Compound  System  Functional  Remark  E$_{TS}$ relative to the gas-phase reactant [eV]  Coverage-induced shift of the transition-state energy from its clean-surface value, both relative to the gas phase [eV]
reaction SiH3N(CH3)2* → N(CH3)2* + SiH3* on Ru/Si-terminated CsCl-type RuSi(110) precovered with 2.1 tmm per nm²  0.97 nm² cell, tmm: trimethylenemethane  RPBE//rev-vdW-DF2  the layer rearranges into a higher form than its reference, and a lower one may exist; only an estimate, as no saddle converged  1.42  1.19